First-principles data

According to HISS, interstitial O2 in a-InGaZnO4 (site bordering a void, geometry at charge 0: spin-triplet O2, both O atoms without metal bonds) (remark: a learned potential made the glass; not checked against measurements, and a related check on crystals missed; one site in one model; includes a lasting rearrangement of the glass) has a (0/2−) defect level below the bottom of the conduction band of 0.83 eV, a (0/−) defect level below the bottom of the conduction band of 0.86 eV and a (−/2−) defect level below the bottom of the conduction band of 0.80 eV.